Within r²SCAN0, monoclinic AlWO4 (C2/m, no. 12) (+1.2% biaxial strain in the (001) plane) is found to have a calculated band gap of 3.28 eV.
Within r²SCAN-L, hexagonal Al3NiLu3Ge2 (P-62m, no. 189) is found to have a density of states within about 0.2 eV of the Fermi level of 0.447 states/eV per atom.
trigonal ordered In0.5Ga0.5P (P3m1, no. 156) (+3% biaxial strain in the (0001) plane) was studied in vdW-DF-cx, where its calculated smallest direct gap equals 0.227 eV. Experiment gives unstrained In0.5Ga0.5P (alloy, F-43m) a band gap of 1.9 eV (298 K, direct, random alloy (disordered Ga/In)).
Within PBEsol, rhombohedral W2CuLa2Sr2O12 (R-3m, no. 166) is found to have a volume of 12.4 Å³ per atom.
Cu2ZnGeTe4 (I-4) (at 1.5 GPa) was studied in r²SCAN, where its lattice constant a equals 5.972 Å, its lattice constant c equals 11.88 Å, its density equals 6.076 g/cm³, its mean distance to the nearest neighbour equals 2.557 Å, its shortest distance from Cu to its first shell of neighbours equals 2.532 Å and its longest distance from Cu to its first shell of neighbours equals 2.556 Å. In the lab, Cu2ZnGeTe4 (stannite, I-42m) at ambient pressure shows a density of 6.067 g/cm³ (300 K, X-ray).
Within PET-OMat-S (machine-learned potential), tetragonal Al4Co2CuRu (I4/mmm, no. 139) is found to have a formation energy of -0.54 eV per atom.
Within PBEsol, tetragonal Bi4MgPd3Sr2 (P-4m2, no. 115) is found to have a volume of 25.7 Å³ per atom.
trigonal Sn3S3Se2Te (P3m1, no. 156) (+0.8% biaxial strain in the (0001) plane) was studied in r²SCAN+D3(BJ) (remark: doubtful: the average over energy may be far from the value at the Fermi level itself, and can even change the other way), where its density of states within about 0.2 eV of the Fermi level equals 0.130 states/eV per atom.
rhombohedral Ni2Fr2Br3Cl3 (R-3m, no. 166) was studied in PBEsol (remark: doubtful), where its formation energy equals -1.02 eV per atom.
tetragonal SnY4N5 (I4/m, no. 87) was studied in PBEsol, where its density of states within about 0.2 eV of the Fermi level equals 0.255 states/eV per atom.
tetragonal Cu4Ag3 (I4/mmm, no. 139) (-1% biaxial strain in the (001) plane) was studied in PBEsol, where its density of states within about 0.2 eV of the Fermi level equals 0.292 states/eV per atom, its energy relative to the unstrained cell equals 0.410 meV/atom and its mean in-plane stress, positive in tension equals -0.360 GPa.
rhombohedral CuInSe (R-3m, no. 166) was studied in HSE06 (remark: doubtful: the average over energy may be far from the value at the Fermi level itself, and can even change the other way), where its density of states within about 0.4 eV of the Fermi level equals 0.131 states/eV per atom.
orthorhombic Ga6Ni5Mn (Immm, no. 71) (-2% biaxial strain in the (001) plane) was studied in r²SCAN (remark: not the ground state; doubtful: it relaxed to a cell whose proportions differ from the given one's by over 8%), where its magnetic moment equals 0.29 μB per atom.
orthorhombic Ag3CuLaSi2 (Amm2, no. 38) (-1.5% biaxial strain in the (001) plane) was studied in r²SCAN, where its volume equals 18.0 Å³ per atom.
Within r²SCAN, tetragonal ordered Ta0.1Nb0.9 (P4/mmm, no. 123) (+1% biaxial strain in the (001) plane) (remark: doubtful) is found to have an energy relative to the unstrained cell of 1.782 meV/atom.
orthorhombic Sn2SiGeO8 (Pmma, no. 51) was studied in PBEsol, where its hole mass (harmonic mean over directions) equals 1.395 m_e.